Calculated properties

Formula & Symmetry & Case & Method & Remark & Result \\
\hline
Ga2TeS & - & freestanding sheet & PBEsol & - & highest zone-centre vibration of the computed cell 316.5 cm⁻¹ \\
wurtzite BP & P63mc & - & GFN1-xTB (tight binding) & - & highest zone-centre vibration of the computed cell 788.9 cm⁻¹ \\
CdHgTe2 & P-4m2 & - & optB88-vdW & - & highest zone-centre vibration of the computed cell 137.0 cm⁻¹; energy of mixing from CdTe and HgTe in the F-43m structure 3.936 meV/atom \\
ZrSnN2Cl2 & Pmm2 & - & PBE+D3(BJ) & - & highest zone-centre vibration of the computed cell 731.4 cm⁻¹ \\
Cd3S2Te & I-4m2 & - & Stillinger-Weber (force field) & - & highest zone-centre vibration of the computed cell 372.8 cm⁻¹ \\
CsRbSnI6 & F-43m & - & PBEsol & - & highest zone-centre vibration of the computed cell 159.7 cm⁻¹ \\
Zr4Se5S3 & P1 & - & GFN1-xTB (tight binding) & - & highest zone-centre vibration of the computed cell 310.0 cm⁻¹; energy of mixing from ZrS2 and ZrSe2 in the P21/c structure -17.68 meV/atom \\
cubic potassium metaniobate & - & - & PBE & - & highest zone-centre vibration of the computed cell 845.5 cm⁻¹ \\
GeHf2O6 & C222 & - & SevenNet-l3i5 (machine-learned potential) & - & highest zone-centre vibration of the computed cell 965.7 cm⁻¹ \\
MgTiO3 (magnesium titanium trioxide) & C2/m & - & PBE & - & highest zone-centre vibration of the computed cell 819.1 cm⁻¹ \\
Ga4AsP3 & P-43m & - & SevenNet-l3i5 (machine-learned potential) & - & highest zone-centre vibration of the computed cell 321.1 cm⁻¹; energy of mixing from GaAs and GaP in the F-43m structure -0.270 meV/atom \\
InN (indium mononitride) & F-43m & - & PBE+D3(BJ) & - & highest zone-centre vibration of the computed cell 557.1 cm⁻¹ \\
Ba8Bi2AsP & Amm2 & - & MACE-MPA-0 (machine-learned potential) & - & highest zone-centre vibration of the computed cell 123.7 cm⁻¹ \\
HfZrTiGeO8 & P222 & - & MACE-MPA-0 (machine-learned potential) & - & highest zone-centre vibration of the computed cell 728.6 cm⁻¹ \\
Ba2TiHfO6 & Fm-3m & - & PBEsol & - & highest zone-centre vibration of the computed cell 789.2 cm⁻¹ \\
LuBiAl2O6 & R3 & - & r²SCAN & - & highest zone-centre vibration of the computed cell 750.7 cm⁻¹; energy of mixing from BiAlO3 and LuAlO3 in the R3c structure 22.35 meV/atom \\
KNaTaNbO6 & Pmm2 & - & MACE-MPA-0 (machine-learned potential) & - & highest zone-centre vibration of the computed cell 862.0 cm⁻¹ \\
Zn4SO3 & P-43m & - & PBE & - & highest zone-centre vibration of the computed cell 445.6 cm⁻¹; energy of mixing from ZnO and ZnS in the F-43m structure 74.35 meV/atom \\
As2S3 (arsenious sulfide) & C2/m & - & PET-MAD-S 1.6+D3(BJ) (machine-learned potential) & doubtful: it relaxed to a cell whose proportions differ from the given one's by over 8% & highest zone-centre vibration of the computed cell 379.6 cm⁻¹ \\
HfTiO4 (hafnium titanate) & I41/amd & - & SevenNet-l3i5+D3(BJ) (machine-learned potential) & - & highest zone-centre vibration of the computed cell 895.0 cm⁻¹ \\
Pb2SnGeCl8 & P2/m & - & PET-OMat-S (machine-learned potential) & - & highest zone-centre vibration of the computed cell 204.0 cm⁻¹ \\
Si7Ge & P-43m & - & GFN1-xTB (tight binding) & - & highest zone-centre vibration of the computed cell 438.8 cm⁻¹; energy of mixing from Ge and Si in the Fd-3m structure -53.96 meV/atom \\
ZrGe2O6 & C222 & - & rigid-ion Morse (force field) & - & highest zone-centre vibration of the computed cell 1058 cm⁻¹ \\
SiGeO4 & P63 & - & MACE-MPA-0 (machine-learned potential) & - & highest zone-centre vibration of the computed cell 1142 cm⁻¹ \\
rock-salt lithium chloride & - & - & PBEsol & - & highest zone-centre vibration of the computed cell 241.3 cm⁻¹ \\
fluorite MgF2 & Fm-3m & - & PBE+D3 & - & highest zone-centre vibration of the computed cell 459.9 cm⁻¹ \\
Cu2SeSO8 & Amm2 & - & SevenNet-0 (machine-learned potential) & - & highest zone-centre vibration of the computed cell 955.7 cm⁻¹ \\
B4C2SeS & - & sheet & PBE & - & highest zone-centre vibration of the computed cell 984.8 cm⁻¹ \\
Cd3Hg3S3Te2Se & P31m & - & PET-OMAD-S+D3(BJ) (machine-learned potential) & - & highest zone-centre vibration of the computed cell 269.9 cm⁻¹; energy of mixing from CdHgSSe and CdHgSTe in the P3m1 structure -1.476 meV/atom \\
LaLuAl2O6 & Imm2 & - & PBEsol & - & highest zone-centre vibration of the computed cell 746.4 cm⁻¹ \\
Si3C & Fmm2 & - & GFN1-xTB (tight binding) & doubtful: it relaxed to a cell whose proportions differ from the given one's by over 8% & highest zone-centre vibration of the computed cell 593.5 cm⁻¹; energy of mixing from Si and C in the I4/mmm structure 141.4 meV/atom \\
TaNbTeSe7 & P1 & - & SevenNet-0 (machine-learned potential) & - & highest zone-centre vibration of the computed cell 204.7 cm⁻¹; energy of mixing from TaNbTe8 and TaNbSe8 in the P422 structure -15.32 meV/atom \\